Calculated properties

Si(100)-(2×1) with one OH and one H on each dimer, all OH on the same side of the dimer row, etch step (*Si)2(*SiH)Si(OH) + HF(g) → (*Si)2SiF(OH) + *SiH2 (HF breaking the Si-Si dimer bond), surface area of 1.18 nm² per cell / transition-state theory on RPBE//r2SCAN+rVV10 (remark: r2SCAN+rVV10 missed its lab check on barriers; a higher saddle may lie on the way; a lower path may exist) / log10 of the rate of crossing the barrier in s⁻¹ (from the gas at 1 Torr, per free site, 25 °C) -20.7 / log10 of the rate of crossing the barrier in s⁻¹ (from the gas at 1 Torr, per free site, 250 °C) -10.5 / log10 of the rate of crossing the barrier in s⁻¹ (from the gas at 1 Torr, per free site, 600 °C) -5.0 / log10 of the rate constant of crossing the barrier in s⁻¹ (from the adsorbed state, 25 °C) -16.9 / log10 of the rate constant of crossing the barrier in s⁻¹ (from the adsorbed state, 250 °C) -4.0 / log10 of the rate constant of crossing the barrier in s⁻¹ (from the adsorbed state, 600 °C) 3.0
clean (001) surface of silicon with 2×1 periodicity, reaction SiH3CH3(g) → SiH2CH3* + H* (dissociative adsorption; SiH2CH3 goes to the Ge atom and H to the Si atom) at the two atoms of one dimer (bare Si and bare Ge), A = 2.36 nm² per surface cell / transition-state theory on HSE06-D3(BJ)//r2SCAN+rVV10 (remark: r2SCAN+rVV10 missed its lab check on barriers) / log10 of the rate of crossing the barrier in s⁻¹ (from the gas at 1 Torr, per free site, 400 °C) 3.4 / log10 of the rate of crossing the barrier in s⁻¹ (from the gas at 1 Torr, per free site, 600 °C) 3.1 / log10 of the rate of crossing the barrier in s⁻¹ (from the gas at 1 Torr, per free site, 800 °C) 3.0 / log10 of the rate of crossing the barrier in s⁻¹ (from the gas at 1 Torr, per free site, 1000 °C) 2.9 / log10 of the rate constant of crossing the barrier in s⁻¹ (from the adsorbed state, 400 °C) 8.8 / log10 of the rate constant of crossing the barrier in s⁻¹ (from the adsorbed state, 600 °C) 9.6
α-quartz SiO2(0001) with 9.7 F per nm², etch step (*O)SiF3 + HCl(g) → *OH + SiClF3(g) (HCl breaking the last Si-O back bond; once the site has reacted with 1 HF), 1.44 nm² cell / transition-state theory on r2SCAN+rVV10 (remark: this method missed its lab check on barriers; a higher saddle may lie on the way) / log10 of the rate of crossing the barrier in s⁻¹ (from the gas at 1 Torr, per free site, 25 °C) -20.6 / log10 of the rate of crossing the barrier in s⁻¹ (from the gas at 1 Torr, per free site, 250 °C) -11.0 / log10 of the rate of crossing the barrier in s⁻¹ (from the gas at 1 Torr, per free site, 600 °C) -5.8 / log10 of the rate constant of crossing the barrier in s⁻¹ (from the adsorbed state, 25 °C) -15.0 / log10 of the rate constant of crossing the barrier in s⁻¹ (from the adsorbed state, 250 °C) -4.2
otherwise hydrogen-terminated Ge(110) surface, reaction SnH4(g) → SnH3* + H* (dissociative adsorption) at two bonded surface atoms (bare Ge and bare Ge), A = 1.36 nm² per surface cell / transition-state theory on HSE06-D3(BJ)//r2SCAN+rVV10 (remark: r2SCAN+rVV10 missed its lab check on barriers) / log10 of the rate of crossing the barrier in s⁻¹ (from the gas at 1 Torr, per free site, 300 °C) 3.8 / log10 of the rate of crossing the barrier in s⁻¹ (from the gas at 1 Torr, per free site, 400 °C) 3.6 / log10 of the rate of crossing the barrier in s⁻¹ (from the gas at 1 Torr, per free site, 500 °C) 3.5 / log10 of the rate constant of crossing the barrier in s⁻¹ (from the adsorbed state, 300 °C) 9.0 / log10 of the rate constant of crossing the barrier in s⁻¹ (from the adsorbed state, 400 °C) 9.4 / log10 of the rate constant of crossing the barrier in s⁻¹ (from the adsorbed state, 500 °C) 9.8
β-phase Si₃N₄(0001) with mixed surface termination, 6.0 NH₂ plus 6.0 NH per nm², etch step (*N)2(*NH)SiF + H2O(g) → (*N)2SiF(OH)···*NH2 (H2O adding across the Si-N back bond (to *NH)), surface area of 1.50 nm² per cell / transition-state theory on ωB97M-V//r2SCAN+rVV10 (remark: r2SCAN+rVV10 missed its lab check on barriers) / log10 of the rate of crossing the barrier in s⁻¹ (from the gas at 1 Torr, per free site, 25 °C) -21.8 / log10 of the rate of crossing the barrier in s⁻¹ (from the gas at 1 Torr, per free site, 250 °C) -11.8 / log10 of the rate of crossing the barrier in s⁻¹ (from the gas at 1 Torr, per free site, 600 °C) -6.4 / log10 of the rate constant of crossing the barrier in s⁻¹ (from the adsorbed state, 25 °C) -18.3 / log10 of the rate constant of crossing the barrier in s⁻¹ (from the adsorbed state, 250 °C) -5.7 / log10 of the rate constant of crossing the barrier in s⁻¹ (from the adsorbed state, 600 °C) 0.9
clean (001) surface of silicon with 2×1 periodicity, reaction SiH3CH3(g) → SiH2CH3* + H* (dissociative adsorption; SiH2CH3 goes to the C atom and H to the Si atom) at the two atoms of one dimer (bare Si and bare C), A = 2.36 nm² per surface cell / transition-state theory on RPBE//r2SCAN+rVV10 (remark: r2SCAN+rVV10 missed its lab check on barriers) / log10 of the rate of crossing the barrier in s⁻¹ (from the gas at 1 Torr, per free site, 400 °C) -0.8 / log10 of the rate of crossing the barrier in s⁻¹ (from the gas at 1 Torr, per free site, 600 °C) -0.2 / log10 of the rate of crossing the barrier in s⁻¹ (from the gas at 1 Torr, per free site, 800 °C) 0.3 / log10 of the rate of crossing the barrier in s⁻¹ (from the gas at 1 Torr, per free site, 1000 °C) 0.6